{"formula": "tungsten tin sulfide (WSnS₄)", "sg": "No. 59", "case": "2D sheet, layer count 2", "xc": "DFT-LDA", "cleaving energy [J/m^2]": 0.3}
{"formula": "CrSCl", "sg": "No. 156", "case": "2D sheet, 1-layer slab", "xc": "r2SCAN+rVV10", "cleaving energy [J/m^2]": 0.3}